formula	system	theory	remark	result
a-InGaZnO4 obtained at a quenching rate of 3 K ps⁻¹	O atom (bonded to 3 In and 1 Zn; 3.40 Å from the defect) at an O vacancy holding two H (charge +2; as one H on metal and a hydroxyl; the missing O was bonded to 1 In, 1 Ga and 2 Zn; nearest metals Ga at 1.9 Å, Zn at 2.1 Å, Zn at 2.5 Å, In at 2.6 Å and Ga at 3.5 Å)	LAK on r2SCAN geometries	such values missed their lab check; a learned potential made the glass; includes a lasting rearrangement of the glass	electric quadrupole coupling constant C_Q of the O-17 nucleus -2.14 MHz
homogeneous gas reaction in which RhCl3 oxidatively adds NH3 to afford RhH(NH2)Cl3	-	transition-state theory with Eckart tunneling on r2SCAN-D4//ωB97X-D3(BJ)	the same calculation in ωB97M-V missed its lab check on rates; a ground state's spin is unsure; needs a change of spin, so may be far slower; may be far slower at low pressure; the pair may be trapped as a complex	common logarithm of the limiting high-pressure second-order rate constant in cm³/(molecule·s) at 100 °C via the triplet pathway -13.4; common logarithm of the limiting high-pressure second-order rate constant in cm³/(molecule·s) at 200 °C via the triplet pathway -13.3; common logarithm of the limiting high-pressure second-order rate constant in cm³/(molecule·s) at 300 °C via the triplet pathway -13.1; common logarithm of the limiting high-pressure second-order rate constant in cm³/(molecule·s) at 400 °C via the triplet pathway -13.0
gas-phase ion-pair formation e⁻ + SnCl(NMe2) → SnCl⁺ + NMe2⁻ + e⁻	-	r2SCAN-D4//ωB97X-D3(BJ)	not checked against measurements	reaction threshold energy from thermochemistry at 0 K 9.47 eV
a-InGaO (In:Ga = 1:5)	O atom (neighbours Ga at 1.86 Å (which has 5 O), Ga at 1.93 Å (4 O), In at 2.07 Å (6 O); 3.8 Å from the defect) at an O vacancy holding two H (charge 0; as two H on metals; the missing O was bonded to 3 Ga; nearest metals Ga at 2.0 Å, Ga at 2.0 Å, Ga at 2.5 Å, Ga at 3.2 Å and Ga at 3.6 Å)	r2SCAN meta-GGA	such values missed their lab check; a learned potential made the glass	electric quadrupole coupling constant C_Q of the O-17 nucleus 4.75 MHz; EFG asymmetry parameter η 0.33